MPB, on r2SCAN with the gap of HSE06 predicts that Ruddlesden-Popper Sr2TiO4 [I4/mmm] has a lower wavelength bound of a waveguide's anomalous-dispersion regime of 674 nm.
DFT (r2SCAN) gives orthorhombic Sr₂Au₂Sn [Immm] a ρ_calc of 8.32 g/cm³, a decomposition energy (negative if stable) of 14 meV/atom, a cohesive energy (E_coh) of 3.54 eV atom⁻¹ and a density of states at the Fermi energy of 0.26 per eV per atom.
r2SCAN+rVV10 predicts that LiInTeS [I212121] has an average volume per atom of 27 A^3/atom.
DFT (PBEsol) predicts that trigonal SrMg₂Sb₂ [P3̄m1] (temperature: 300, grain: 20) has a κ_lat,c (300 K, BTE, PBEsol) of 6.29 W/(m·K).